First-principles data

| Formula | System | Functional | Remark | ⁶⁹Ga principal hyperfine coupling constant (smallest in magnitude) [MHz] | Intermediate-magnitude principal value of the ⁶⁹Ga hyperfine tensor [MHz] | Gallium-69 hyperfine parameter along the principal axis of strongest coupling [MHz] |
|---|---|---|---|---|---|---|
| GaN | Ru incorporated on the Ga sublattice, charge 0, spin 1/2, about Cs symmetry, nucleus: Ga with 4 N at 1.94 to 1.95 Å, 3.17 Å from the atom with the most spin, mean of 2 alike | HSE06 | the isotropic part lacks core polarization | -11.0 | -13.7 | -15.8 |